1. tetragonal AlBP₂ (space group P4̄m2): DFT (PBEsol) (remark: without LO-TO splitting) top zone-centre optical mode 694 cm^-1
2. trigonal In₂Al₂PSb₃ (space group P3m1): PET-OMAD-S (machine-learned potential) (remark: without LO-TO splitting) top zone-centre optical mode 400 cm^-1
3. tetragonal Pd₂PtAl (space group P4/mmm): PET-OMat-S (machine-learned potential) (remark: without LO-TO splitting) top zone-centre optical mode 318 cm^-1
4. tetragonal Cd₅SeTe₄ (space group I4̄): DFT (PBEsol) (remark: without LO-TO splitting) top zone-centre optical mode 174 cm^-1